Computed values

1. clean molybdenum (110) surface, reaction Ta(NtBu)(NMe2)3 → C10H26N4Ta* + H* (by C-H scission; Ta(NtBu)(NMe2)3 = (tert-butylimido)tris(dimethylamido)tantalum), 1.12 nm² cell: rev-vdW-DF2//r²SCAN+rVV10 (remark: r2SCAN+rVV10 missed its lab check on barriers; crowded by its periodic images) activation energy from the adsorbed state 0.66 eV, transition-state energy relative to the separated reactants -2.97 eV
2. α-cristobalite SiO2(101) surface with 4.9 single silanols/nm², etch step (*CH2)(*O)2SiF + HF(g) + NH3(g) → (*CH2)(*O)SiF2 + *OH + NH3(g) (HF breaking the Si-O back bond, with NH3 as the proton's relay; CH2 in place of one of the site's O neighbours), 1.63 nm² cell: rev-vdW-DF2//r²SCAN+rVV10 (remark: r2SCAN+rVV10 missed its lab check on barriers; a lower adsorbed state, with the proton already passed, may exist) activation barrier relative to the adsorbed reactants 1.14 eV
3. OH-terminated a-MoO3 (4.1 OH/nm²) as a model for molybdenum native oxide, reaction OH* + BuSH → SBu* + H2O (BuSH = butanethiol), 1.46 nm² cell: r²SCAN+rVV10 (remark: this method missed its lab check on barriers; one patch of a glass that a learned potential made) activation energy from the adsorbed state 1.01 eV, transition-state energy relative to the separated reactants 0.12 eV
4. clean Ge(001)-2x1 with its in-plane lattice constant changed by −1.5%, reaction Si2H6(g) → Si2H5* + H* (dissociative adsorption) at the two atoms of one dimer (bare Ge and bare Ge), 2.48 nm² cell: r²SCAN+rVV10 (remark: this method missed its lab check on barriers) activation barrier relative to the adsorbed state 0.50 eV, transition-state energy relative to the separated reactants -0.03 eV, reverse barrier 1.75 eV, effective energy barrier (largest climb from any state to any later state on the path) 0.50 eV
5. clean copper (111) surface, reaction CHO2* + H2O → HCOOH + OH* at a full inhibitor layer of HCOOH (bound by HCOOH → CHO2* + ½ H2; 6.7 per nm²), 1.48 nm² cell: optB88-vdW//r²SCAN+rVV10 (remark: r2SCAN+rVV10 missed its lab check on layers' densities and losses; includes a rearrangement of the surface) activation energy from the adsorbed state 0.42 eV
6. bare C54-TiSi2(001), reaction hexyne → C6H9* + H* (by C-H scission; hexyne = 3-hexyne), 1.57 nm² cell: RPBE//r²SCAN+rVV10 (remark: r2SCAN+rVV10 missed its lab check on barriers; the adsorbed molecule has a nearly broken bond; the slab has a lower form) activation energy from the adsorbed state 0.67 eV
7. Si(100)-(2×1), with one NH2 and one H on each dimer, and every NH2 on the same side of the row, reaction N-H* + GaMe3 → N-GaMe2* + CH4 (first ligand exchange), 1.18 nm² cell: HSE06-D3(BJ)//r²SCAN+rVV10 with a CCSD(T) cluster correction (remark: r2SCAN+rVV10 missed its lab check on barriers) energy barrier relative to the adsorbed reactants 1.49 eV, transition-state energy relative to the separated reactants 0.43 eV, reverse energy barrier from the product state before desorption 2.16 eV, overall energy barrier including desorption (largest rise from any state to a subsequent one) 1.49 eV
8. 2×1-reconstructed Si0.5Ge0.5(100) surface, one H per dimer atom, etch step H(g) → H (on its neighbour Si), with the surface's Si-Si parted (the first reaction of H• near the Ge-Si dimer bond of (*Ge)2(*SiH)GeH), 1.22 nm² cell: r²SCAN+rVV10 (remark: this method missed its lab check on barriers; another bond may react more easily; no saddle was found; one random arrangement of the alloy; semilocal DFT tends to lower or remove radicals' barriers) activation energy referenced to the starting configuration of the path 0.00 eV
9. hydroxylated monoclinic HfO2(-111), with 2.3 terminal OH and 2.3 bridging OH per nm², reaction O-H* + AlMe3 → O-AlMe2* + CH4 (first ligand exchange), 1.31 nm² cell: r²SCAN+rVV10 (remark: this method missed its lab check on barriers) activation barrier relative to the adsorbed state 0.58 eV, transition-state energy relative to the separated reactants -1.59 eV, energy barrier of the reverse surface reaction, from adsorbed products 1.73 eV
10. clean TiO2 anatase (101), etch step PF3(g) → F (on 1 Ti) + PF2 (on 1 O and 1 Ti) (PF3 breaking its P-F bond), 1.16 nm² cell: r²SCAN+rVV10 (remark: not checked against measurements) activation barrier relative to the adsorbed reactants 0.75 eV, transition-state energy relative to the separated reactants 0.24 eV, reverse barrier 1.49 eV, overall reaction barrier, taken as the greatest climb from any state to one after it 0.75 eV
11. P2O5-SiO2 glass with an atomic ratio Si:P of 8:1 (model composition Si32P4O74), reaction P-O + H2 → P-H + H-O of one molecule with one P-O bond, at the bond with the lowest transition state found: rev-vdW-DF2 on r²SCAN+rVV10 geometries (remark: barely checked against measurements; the glass is a bond-switching model; probably about 0.2 eV too low, to judge by coupled cluster on molecules; a higher saddle may lie on the way; the H passes by way of another atom) ΔE‡ relative to the molecule's lowest minimum beside the bond 2.03 eV
12. clean Si(001)-(2×1) with a single subsurface As dopant atom just under the site, reaction BH3(g) → BH2* + H* (dissociative adsorption) at the two atoms of one dimer (bare Si and bare Si), 2.36 nm² cell: HSE06-D3(BJ)//r²SCAN+rVV10 (remark: r2SCAN+rVV10 missed its lab check on barriers; its electronic state is in doubt) activation barrier relative to the adsorbed state 0.21 eV, transition-state energy relative to the separated reactants -1.83 eV, reverse barrier 0.01 eV
13. m-ZrO2(-111) hydroxylated with 4.5 bridging OH nm⁻², reaction C4H9O2* + H2O → C4H10O2 + OH* at a full inhibitor layer of butanal (bound by butanal + H* → C4H9O*; 3.0 per nm²), 1.33 nm² cell: ωB97M-V//r²SCAN+rVV10 (remark: r2SCAN+rVV10 missed its lab check on layers' densities and losses; a higher saddle may lie on the way) activation energy from the adsorbed state 1.43 eV, transition-state energy relative to the separated reactants 0.11 eV
14. a-Si2N2O (NH2: 1.7 nm⁻², OH: 3.4 nm⁻², NH: 3.4 nm⁻²), reaction O-H* + SiHCl3 → O-SiHCl2* + HCl, 1.18 nm² cell: rev-vdW-DF2//r²SCAN+rVV10 (remark: r2SCAN+rVV10 missed its lab check on barriers; includes a surface proton's move; its edge-sharing tetrahedra may be unusually reactive; one patch of a glass that a learned potential made; the slab has a lower form) activation energy from the adsorbed state 0.29 eV
15. H-covered Si(001)-2×1, reaction C (second layer) + Si (top layer) → C (top layer) + Si (second layer) (direct exchange between the top two layers; the two bonded atoms swap places directly, with no adatom or vacancy to help), 2.36 nm² cell: r²SCAN+rVV10 (remark: not checked against measurements; a spin crossing wasn't calculated; a structure isn't fully relaxed; its electronic state is in doubt) reaction barrier 3.01 eV, reverse barrier 3.45 eV
16. ScF3(100) at its fivefold site, ligand transfer F* + SiCl2(CH3)2 → Cl* + SiFCl(CH3)2, which hands Cl to a top Sc atom (originally bonded to 5 F), 1.62 nm² cell: ωB97M-V//r²SCAN+rVV10 (remark: r2SCAN+rVV10 missed its lab check on barriers) activation barrier relative to the adsorbed state 0.57 eV, transition-state energy relative to the separated reactants -0.41 eV, transition-state energy relative to the adsorbed products 0.72 eV, overall barrier including desorption (largest rise from any state to a later one) 0.67 eV